According to transition-state theory on r2SCAN+rVV10, bis(ethylcyclopentadienyl)ruthenium adsorbed on a full inhibitor layer of butyl(dimethylamino)dimethylsilane (bound by SiMe2(nBu)(NMe2) + H* → SiC6H15* + C2H7N; 0.7 per nm²) on SiOCH model surface of methylated a-SiO2 (2.8 Si-CH3/nm², 1.4 OH/nm²) (cell footprint 1.45 nm², gas pressure set to 10 Pa) (remark: not checked against measurements; one patch of a glass that a learned potential made; the slab may have a lower form; with estimated vibrations) has a log10 θeq of the intact molecule at 250 °C, neglecting reactions of -8.5.

According to transition-state theory on rev-vdW-DF2//r2SCAN+rVV10, RuO4 adsorbed on a full inhibitor layer of butylamine (bound by BuNH2 → C4H11N*; 1.7 per nm²) on non-crystalline Si3N4 with 4.3 surface NH2 and 4.3 surface NH per square nanometer (cell footprint 1.16 nm², gas pressure set to 10 Pa) (remark: not checked against measurements; one patch of a glass that a learned potential made; the adsorbed precursor is ionized, so this holds only at about one per cell; the slab has a lower form; with estimated vibrations) has a log10 θeq of the intact molecule at 250 °C, neglecting reactions of -1.7.